Calculated properties

Q: What does r²SCAN give for the 18 O atoms (those within 4 Å of the defect) at an O vacancy holding two H (charge 0; as two H on metals; the missing O was bonded to 2 In, 1 Ga and 1 Zn; nearest metals In at 2.1 Å, In at 2.1 Å, Ga at 2.3 Å, Zn at 2.8 Å and Ga at 3.3 Å) in In-Ga-Zn oxide (amorphous, 3:1:2 metal atomic ratio) (remark: not checked against measurements; a learned potential made the glass; includes a lasting rearrangement of the glass)?
A: The average initial-state O 1s BE shift vs. the same atoms in the defect-free cell is 0.02 eV.

Task: estimate the r2SCAN+rVV10 result for the reaction Si-C + H2O → Si-OH + H-C of one molecule with one Si-C bond in organosilicate glass (SiCOH) with CH2 as a quarter of its bridges (modelled as Si32C16O48H32) (mean over 3 typical bonds) (remark: barely checked against measurements; the glass is a bond-switching model; probably about 0.2 eV too low, to judge by coupled cluster on molecules).
Answer: E(TS) − E(free molecule) − E(empty glass) 1.87 eV and reaction barrier measured from the molecule's most stable state beside the bond 2.36 eV

Q: What does HISS give for interstitial Hf in monoclinic HfO2 (P21/c) (net spin 1 μB at charge +3 and 0 μB at charge +2) (remark: such values missed their lab check)?
A: The emission bandwidth at 0 K for electron capture by a center of charge +3 is 0.42 eV.

Q: What does r2SCAN+rVV10 give for wurtzite AlN with Gd on 16.7% of the cation sites ((0001) film at -3% biaxial strain, one quasi-random Al40Gd8N48 cell)?
A: The average volume per cation is 22.15 Å^3, the c/a ratio is 1.667, the ⟨u⟩ is 0.3751 and the mean in-plane stress (tensile positive) is -11.9 GPa.